Simulation summary

MnFeNi6 in Fm-3m
functional: r²SCAN
density of states N(E) averaged over approximately E_F ± 0.2 eV: 0.470 states/eV per atom
spin polarization near the Fermi level: -42.63 %
maximum local spin moment: 3.556 μB

GaSbAs₂ in P4̄m2
functional: GGA-PBE
density of states N(E) averaged over approximately E_F ± 0.2 eV: 0.478 states/eV per atom
mean carrier speed at the Fermi energy: 5.435 10⁵ m/s

AgSb₂GaSe₅ in P3m1
functional: optB88-vdW
density of states N(E) averaged over approximately E_F ± 0.2 eV: 0.238 states/eV per atom

VW₂Ge₃Si₃ in Cm
functional: GGA-PBE
density of states N(E) averaged over approximately E_F ± 0.2 eV: 0.329 states/eV per atom

ZrTiPb2 in Pmma, +2% uniaxial strain along [100]
functional: GGA-PBE
density of states N(E) averaged over approximately E_F ± 0.2 eV: 0.530 states/eV per atom

Ag₄In₂SnSb in Pmm2
functional: PBE+D3
density of states N(E) averaged over approximately E_F ± 0.2 eV: 0.389 states/eV per atom
polycrystalline shear modulus in the Voigt-Reuss-Hill approximation: 10.41 GPa
aggregate Young's modulus Y (VRH): 29.64 GPa
Poisson's ratio from the Hill-averaged bulk and shear moduli: 0.424
isotropic aggregate V_P: 3.041 km/s
transverse elastic wave velocity in the polycrystal: 1.105 km/s

FeRu in P4/nmm, +3% biaxial strain in the (001) plane, other dimensions held
functional: GGA-PBEsol
density of states N(E) averaged over approximately E_F ± 0.2 eV: 1.104 states/eV per atom
spin polarization near the Fermi level: 0.38 %
maximum local spin moment: 2.389 μB
direction-averaged in-plane stress σ_ip (positive for tension): 14.33 GPa

Co₃PtGeSi₃ in R3, (0001) biaxial strain, ε = -1.2%
functional: GGA-PBE
density of states N(E) averaged over approximately E_F ± 0.2 eV: 0.451 states/eV per atom
energy relative to the unstrained structure: 3.349 meV atom⁻¹
direction-averaged in-plane stress σ_ip (positive for tension): -3.774 GPa

W₃Ru in P2/m, +2.4% shear deformation between [010] and [100]
functional: GGA-PBE
density of states N(E) averaged over approximately E_F ± 0.2 eV: 0.876 states/eV per atom
mean carrier speed at the Fermi energy: 4.390 10⁵ m/s
energy relative to the unstrained structure: 3.073 meV atom⁻¹
σ_shear: 2.685 GPa

HfTiSe₂Te₂, two-dimensional (2D) nanosheet
functional: GGA-PBE
remark: doubtful
density of states N(E) averaged over approximately E_F ± 0.2 eV: 0.267 states/eV per atom

MnAg2Sn in Fm-3m, on the lattice of MnRh2Sn
functional: GGA-PBE
density of states N(E) averaged over approximately E_F ± 0.2 eV: 0.366 states/eV per atom
mean carrier speed at the Fermi energy: 6.770 10⁵ m/s
spin polarization near the Fermi level: -34.06 %
elastic stiffness constant C11: 186.8 GPa
elastic stiffness constant C12: 199.1 GPa
elastic stiffness constant C44: 96.30 GPa

GeSi4C5 in R3m, at 1.5 GPa
functional: DFT-LDA
density of states N(E) averaged over approximately E_F ± 0.2 eV: 0.161 states/eV per atom

AuAl in Pm3̄m
functional: GGA-PBEsol
density of states N(E) averaged over approximately E_F ± 0.2 eV: 0.356 states/eV per atom
mean carrier speed at the Fermi energy: 10.54 10⁵ m/s
energy relative to the Cmmm phase: 21.77 meV atom⁻¹

HfTaSe4, sheet
functional: WC
density of states N(E) averaged over approximately E_F ± 0.2 eV: 0.363 states/eV per atom

InAuB2C2 in P-3m1, on the lattice of InHgB2C2
functional: r2SCAN+rVV10
density of states N(E) averaged over approximately E_F ± 0.2 eV: 0.320 states/eV per atom

CoNiSi2 in Pmn21, +3.38% shear strain between [001] and [010]
functional: DFT-LDA
density of states N(E) averaged over approximately E_F ± 0.2 eV: 0.322 states/eV per atom
energy relative to the unstrained structure: 6.618 meV atom⁻¹
σ_shear: 5.511 GPa

Fe5Pt3Ni2 in P4/mmm
functional: GGA-PBEsol
density of states N(E) averaged over approximately E_F ± 0.2 eV: 0.742 states/eV per atom
spin polarization near the Fermi level: -47.83 %
maximum local spin moment: 2.784 μB

Li₂AgBi in F4̄3m, +1.5% uniaxial deformation along [001]
functional: r2SCAN+D4
density of states N(E) averaged over approximately E_F ± 0.2 eV: 0.020 states/eV per atom

ZrWSe₂S₂ in P3m1
functional: r2SCAN+rVV10
remark: doubtful
density of states N(E) averaged over approximately E_F ± 0.2 eV: 0.170 states/eV per atom

Ir₂Si in P6₃/mmc, under 20 GPa pressure
functional: DFT-LDA
density of states N(E) averaged over approximately E_F ± 0.2 eV: 0.442 states/eV per atom

B2 MgAu in Pm3̄m
functional: GGA-PBEsol
density of states N(E) averaged over approximately E_F ± 0.2 eV: 0.281 states/eV per atom
mean carrier speed at the Fermi energy: 13.44 10⁵ m/s
polycrystalline shear modulus in the Voigt-Reuss-Hill approximation: 32.50 GPa
aggregate Young's modulus Y (VRH): 87.38 GPa
elastic stiffness constant C11: 111.1 GPa
elastic stiffness constant C12: 84.79 GPa

MnFeCo₆ in P4/mmm, (100) biaxial strain, ε = +2.4%
functional: GGA-PBE
density of states N(E) averaged over approximately E_F ± 0.2 eV: 1.462 states/eV per atom
spin polarization near the Fermi level: -19.15 %
maximum local spin moment: 2.586 μB

Ni₃Hg₂Ga in P4/mmm, cell parameters taken from Ni₃Zn₂Ga
functional: r²SCAN
density of states N(E) averaged over approximately E_F ± 0.2 eV: 0.426 states/eV per atom

ordered Mg₀.₃₇₅Cd₀.₆₂₅ in P3m1, +1.5% uniaxial deformation along [11̄00]
functional: GGA-PBEsol
density of states N(E) averaged over approximately E_F ± 0.2 eV: 0.358 states/eV per atom
uniaxial stress σ (positive in tension): 0.671 GPa